Computed values

The (11-20) facet of rhombohedral zinc beryllium sulfide ZnBeS<sub>2</sub> [R3m] was studied in r²SCAN, where its ionization energy equals 6.35 eV.

Within r²SCAN, the (150) facet of orthorhombic magnesium selenide MgSe [Cmcm] is found to have an ionization energy of 5.57 eV.